First-principles data

Compound, System, Method, Remark, C–H bond length [angstrom], C-C bond distance [angstrom], Height h above the top non-H atom of the adsorbate-free slab [angstrom]
pristine C54 TiSi2(001), "C atom (bonded to 3 H and C; one of 3 alike) of intact adsorbed SiH3(NiPr2), coverage 0.64 × 10¹⁴ cm⁻²", r²SCAN+rVV10, "the thin slab distorts; the surface is metastable, as it has a lower form; a bond of the surface opens", 1.09, 1.53, 4.2